* free-standing (210) slab of antipolar orthorhombic (Pbca) ZrO2 with 3 cation layers, hkl relative to a 10.1 Å × 5.3 Å × 5.1 Å cell, unpassivated: one-shot HSE06 on r2SCAN+rVV10 orbitals and geometries (remark: this method missed its lab check; it may have no barrier to the lower form; only metastable; the k-mesh can miss a band edge) ionisation energy (from the bulk band edge, face with the higher vacuum level) 7.02 eV, ionisation energy (from the bulk band edge, face with the lower vacuum level) 6.76 eV